compound	system	functional	remark	result
wurtzite AlN with Mg on 16.7% of the cation sites and Zr on 16.7% of the cation sites	(0001) film at -3% biaxial strain, one quasi-random Al32Mg8Zr8N48 cell, uniform polarization reversal through the layered hexagonal structure	r2SCAN+rVV10	-	volume per cation site (TS) 20.38 Å^3; ratio of lattice constants c/a at the transition state 1.512; theoretical bandgap (at the transition state) 1.35 eV
o-ZrO₂ (Pca2₁, polar)	(011) orientation, -1% biaxial strain, uniform P reversal, polar ↔ spacer layer exchange	r2SCAN+rVV10	-	volume per cation site (TS) 33.70 Å^3; theoretical bandgap (at the transition state) 4.70 eV
layered hexagonal (held flat) GaN with Mg on 8.33% of the cation sites and Si on 8.33% of the cation sites	clamped to the wurtzite phase's (0001) plane at -2% biaxial strain, one quasi-random Ga40Mg4Si4N48 cell	r2SCAN+rVV10	-	cell volume divided by the number of cation sites 21.93 Å^3; ratio of the c to the a lattice parameter 1.690; (σ_xx + σ_yy)/2 with z along the plane normal, tensile positive -28.0 GPa
NaCl-type Zn₀.₆₇Mg₀.₃₃O with Ce on 2.08% of cation sites, compensated by 2.08% cation-site vacancies	zero stress, one Zn₃₀Mg₁₆CeO₄₈ special quasirandom structure (SQS)	r2SCAN+rVV10	-	cell volume divided by the number of cation sites 19.25 Å^3
polar orthorhombic Hf₀.₂₅Zr₀.₇₅O₂ (space group 29) with cation-site Al at 12.5% and compensating O vacancies on 3.12% of the O sublattice	zero stress, one Zr₂₁Hf₇Al₄O₆₂ special quasirandom structure (SQS)	r2SCAN+rVV10	a more distorted form of the stress-free polar phase is lower	cell volume divided by the number of cation sites 33.22 Å^3; d_polar, anion average, referenced to fluorite sites 0.172 angstrom
wurtzite GaN co-doped with Mg (25% of cation sites) and Mo (8.33% of cation sites)	zero stress, one Ga₃₂Mg₁₂Mo₄N₄₈ SQS supercell, best unconstrained minimum-energy path found for switching 48 f.u.	r2SCAN+rVV10	-	volume per cation site (TS) 24.34 Å^3; ratio of lattice constants c/a at the transition state 1.619; theoretical bandgap (at the transition state) 0.57 eV
rock salt AlN with Be on 18.8% of the cation sites and compensating vacancies on 6.25% of the N sites	stress-free, one quasi-random Al39Be9N45 cell	r2SCAN+rVV10	-	cell volume divided by the number of cation sites 16.27 Å^3
HfO₂ + 6.25 at.% Ba + 6.25 at.% W (cation basis), orthorhombic Pbca, antipolar	zero stress, one Hf₂₈Ba₂W₂O₆₄ special quasirandom structure (SQS)	r2SCAN+rVV10	-	cell volume divided by the number of cation sites 33.74 Å^3
non-polar orthorhombic (Pbcn) HfO2 with Y on 12.5% of the cation sites, Ti on 6.25% of the cation sites and compensating vacancies on 3.12% of the O sites	stress-free, one quasi-random Hf26Y4Ti2O62 cell	r2SCAN+rVV10	-	cell volume divided by the number of cation sites 36.83 Å^3
wurtzite AlN with Y on 8.33% of the cation sites	(0001) film at +1% biaxial strain, one quasi-random Al44Y4N48 cell, uniform polarization reversal through the layered hexagonal structure	r2SCAN+rVV10	-	volume per cation site (TS) 19.75 Å^3; ratio of lattice constants c/a at the transition state 1.394; theoretical bandgap (at the transition state) 3.10 eV
polar orthorhombic (Pca21) Hf0.5Zr0.5O2 with Gd on 12.5% of the cation sites and compensating vacancies on 3.12% of the O sites	(001) film at 0% biaxial strain, one quasi-random Hf14Zr14Gd4O62 cell, lowest unconstrained path found for polarization reversal in 32 formula units	r2SCAN+rVV10	4f levels left out	volume per cation site (TS) 34.76 Å^3; theoretical bandgap (at the transition state) 4.13 eV
wurtzite Al₀.₆₇Sc₀.₃₃N co-doped with Mg (2.08% of cation sites) and Si (2.08% of cation sites)	zero stress, one Al₃₀Sc₁₆SiMgN₄₈ SQS supercell, best unconstrained minimum-energy path found for switching 48 f.u.	r2SCAN+rVV10	-	volume per cation site (TS) 23.11 Å^3; ratio of lattice constants c/a at the transition state 1.489; theoretical bandgap (at the transition state) 3.02 eV
cation–anion codoped Pca2₁ HfO₂ (Al on 3.12% of cation sites, H on 1.56% of anion sites)	all stresses relaxed to zero, one SQS model Hf₃₁AlO₆₃H, homogeneous (not domain-wall) switching with polar and spacer layers swapped	r2SCAN+rVV10	another path to the same state is lower	volume per cation site (TS) 34.90 Å^3; theoretical bandgap (at the transition state) 5.07 eV
wurtzite ZnO with In on 8.33% of the cation sites and compensating vacancies on 4.17% of the cation sites	stress-free, one quasi-random Zn42In4O48 cell, uniform polarization reversal through the layered hexagonal structure	r2SCAN+rVV10	-	volume per cation site (TS) 22.91 Å^3; ratio of lattice constants c/a at the transition state 1.304; theoretical bandgap (at the transition state) 1.28 eV
polar orthorhombic (Pca21) HfO2 with La on 6.25% of the cation sites and compensating vacancies on 1.56% of the O sites, with the dopants filling adjacent cation planes in turn, normal to the polar phase's b axis	stress-free, Hf30La2O63 cell	r2SCAN+rVV10	-	cell volume divided by the number of cation sites 33.78 Å^3; d_polar, anion average, referenced to fluorite sites 0.277 angstrom
antipolar Pbca phase of HfO₂ with La substituted on 12.5% of the cation sites and 3.12% of the O sites vacant for charge compensation	epitaxially strained to the (111) plane of the polar phase at +2% biaxial strain, in its own lowest-energy orientation, single Hf₂₈La₄O₆₂ SQS	r2SCAN+rVV10	-	cell volume divided by the number of cation sites 35.06 Å^3; (σ_xx + σ_yy)/2 with z along the plane normal, tensile positive 6.1 GPa
wurtzite GaN with Li on 8.33% of the cation sites and Zr on 16.7% of the cation sites	stress-free, one quasi-random Ga36Zr8Li4N48 cell, lowest unconstrained path found for polarization reversal in 48 formula units	r2SCAN+rVV10	-	volume per cation site (TS) 24.42 Å^3; ratio of lattice constants c/a at the transition state 1.607; theoretical bandgap (at the transition state) 1.57 eV
antipolar orthorhombic (Pbca) Hf0.5Zr0.5O2 with Sn on 6.25% of the cation sites	clamped to the polar phase's (111) plane at 0% biaxial strain, in its own lowest orientation, one quasi-random Hf15Zr15Sn2O64 cell	r2SCAN+rVV10	-	cell volume divided by the number of cation sites 33.34 Å^3; (σ_xx + σ_yy)/2 with z along the plane normal, tensile positive 1.3 GPa
indium and yttrium co-doped zinc blende AlN, 16.7 at.% In and 16.7 at.% Y on the cation sublattice	zero stress, one Al₃₂In₈Y₈N₄₈ special quasirandom structure (SQS)	r2SCAN+rVV10	-	cell volume divided by the number of cation sites 24.45 Å^3
polar orthorhombic Hf₀.₅Zr₀.₅O₂ (space group 29) with cation-site Sr at 3.12% and compensating O vacancies on 1.56% of the O sublattice	epitaxially strained to the (001) plane of the polar phase at 0% biaxial strain, in its own lowest-energy orientation, single Zr₁₆Hf₁₅SrO₆₃ SQS	r2SCAN+rVV10	-	cell volume divided by the number of cation sites 33.77 Å^3; (σ_xx + σ_yy)/2 with z along the plane normal, tensile positive 0.0 GPa
wurtzite GaN with Zn on 8.33% of the cation sites and Hf on 8.33% of the cation sites	(0001) film at -2% biaxial strain, one quasi-random Ga40Zn4Hf4N48 cell, uniform polarization reversal through the layered hexagonal structure	r2SCAN+rVV10	-	volume per cation site (TS) 22.58 Å^3; ratio of lattice constants c/a at the transition state 1.660; theoretical bandgap (at the transition state) 1.99 eV
polar orthorhombic (Pca21) Hf0.5Zr0.5O2 with Sr on 3.12% of the cation sites, compensating vacancies on 1.56% of the O sites and uncompensated vacancies on 1.56% of the O sites	stress-free, one quasi-random Zr16Hf15SrO62 cell, uniform polarization reversal with oxygen crossing the cation planes, through Pbcm	r2SCAN+rVV10	-	volume per cation site (TS) 32.91 Å^3; theoretical bandgap (at the transition state) 1.48 eV
polar orthorhombic Hf₀.₅Zr₀.₅O₂ (space group 29) with cation-site Y at 12.5% and compensating O vacancies on 3.12% of the O sublattice	(111)-oriented film at 0% epitaxial strain, biaxial, one Hf₁₄Zr₁₄Y₄O₆₂ special quasirandom structure, uniform switching through the Pbcm phase, oxygen ions passing through the cation planes	r2SCAN+rVV10	-	volume per cation site (TS) 33.85 Å^3; theoretical bandgap (at the transition state) 3.78 eV
antipolar Pbca phase of Hf₀.₅Zr₀.₅O₂ with Ca substituted on 6.25% of the cation sites and 3.12% of the O sites vacant for charge compensation	epitaxially strained to the (111) plane of the polar phase at -2% biaxial strain, in its own lowest-energy orientation, single Hf₁₅Zr₁₅Ca₂O₆₂ SQS	r2SCAN+rVV10	-	cell volume divided by the number of cation sites 33.12 Å^3; (σ_xx + σ_yy)/2 with z along the plane normal, tensile positive -6.0 GPa
antipolar Pbca phase of Hf₀.₅Zr₀.₅O₂ with Eu substituted on 6.25% of the cation sites and 1.56% of the O sites vacant for charge compensation	zero stress, one Hf₁₅Zr₁₅Eu₂O₆₃ special quasirandom structure (SQS)	r2SCAN+rVV10	-	cell volume divided by the number of cation sites 33.74 Å^3
w-ZnO:Ca with Ca at 8.33% of cation sites	(0001)-oriented film at +1% epitaxial strain, biaxial, one Zn₄₄Ca₄O₄₈ special quasirandom structure, uniform switching through the hexagonal layered (h-BN-type) phase	r2SCAN+rVV10	-	volume per cation site (TS) 22.55 Å^3; ratio of lattice constants c/a at the transition state 1.444; theoretical bandgap (at the transition state) 1.71 eV
wurtzite GaN co-doped with Ca (8.33% of cation sites) and Hf (8.33% of cation sites)	(0001)-oriented film at -2% epitaxial strain, biaxial, one Ga₄₀Ca₄Hf₄N₄₈ special quasirandom structure, uniform switching through the hexagonal layered (h-BN-type) phase	r2SCAN+rVV10	-	volume per cation site (TS) 23.52 Å^3; ratio of lattice constants c/a at the transition state 1.662; theoretical bandgap (at the transition state) 1.94 eV
Zn,W-codoped polar orthorhombic ZrO₂ (Pca2₁) with 6.25% Zn and 6.25% W on the cation sites	σ = 0, Zr₂₈Zn₂W₂O₆₄ SQS (one configuration), homogeneous P reversal through Pbcm, O anions traversing the metal planes	r2SCAN+rVV10	-	volume per cation site (TS) 32.80 Å^3; theoretical bandgap (at the transition state) 2.86 eV
tetragonal (P42/nmc) Hf0.5Zr0.5O2 with Sc on 6.25% of the cation sites and Cl on 3.12% of the anion sites	stress-free, one quasi-random Hf15Zr15Sc2O62Cl2 cell	r2SCAN+rVV10	the tetragonal cell is distorted, and is tetragonal only on average	cell volume divided by the number of cation sites 34.25 Å^3
polar orthorhombic (Pca21) Hf0.5Zr0.5O2 with Ba on 3.12% of the cation sites and compensating vacancies on 1.56% of the O sites	clamped to the polar phase's (111) plane at -1% biaxial strain, in its own lowest orientation, one quasi-random Zr16Hf15BaO63 cell	r2SCAN+rVV10	-	cell volume divided by the number of cation sites 33.40 Å^3; (σ_xx + σ_yy)/2 with z along the plane normal, tensile positive -4.0 GPa
polar orthorhombic Hf₀.₅Zr₀.₅O₂ (space group 29) with cation-site Ba at 6.25% and compensating O vacancies on 3.12% of the O sublattice	(001)-oriented film at -2% epitaxial strain, biaxial, one Hf₁₅Zr₁₅Ba₂O₆₂ special quasirandom structure, uniform switching through the Pbcm phase, oxygen ions passing through the cation planes	r2SCAN+rVV10	-	volume per cation site (TS) 33.21 Å^3; theoretical bandgap (at the transition state) 4.06 eV
Si,Ce-codoped polar orthorhombic Hf₀.₅Zr₀.₅O₂ (Pca2₁) with 3.12% Si and 3.12% Ce on the cation sites	all stresses relaxed to zero, one SQS model Hf₁₅Zr₁₅SiCeO₆₄, homogeneous (not domain-wall) switching with polar and spacer layers swapped	r2SCAN+rVV10	another path to the same state is lower	volume per cation site (TS) 35.60 Å^3; theoretical bandgap (at the transition state) 2.50 eV